DFT results

With DFT (LDA), we obtain for YAg4In [F-43m] (-0.5% biaxial strain in the (001) plane) a strain energy of 0.456 meV per atom and a direction-averaged in-plane stress σip (positive for tension) of -0.773 GPa.
With PBE+D3(BJ), we obtain for In₄TeSeS₂ [R3m, no. 160] (shear strain of +3.38% between the [11̄00] and [0001] directions) a strain energy of 1.039 meV per atom and a stress in shear of 0.323 GPa.
Calculations on Zr₂SnPtS₈ [C2/m, no. 12] (-1.2% isotropic strain within the (100) plane) with PET-OMAD-S (machine-learned potential) yield a strain energy of 1.354 meV per atom and a direction-averaged in-plane stress σip (positive for tension) of -0.871 GPa.
Calculations on Mg₂ZnHgSTe₃ [Pmm2, no. 25] (under biaxial strain of +1% in the (001) plane, other dimensions fixed) with MACE-MPA-0 (machine-learned potential) yield a strain energy of 1.574 meV per atom and a direction-averaged in-plane stress σip (positive for tension) of 0.794 GPa.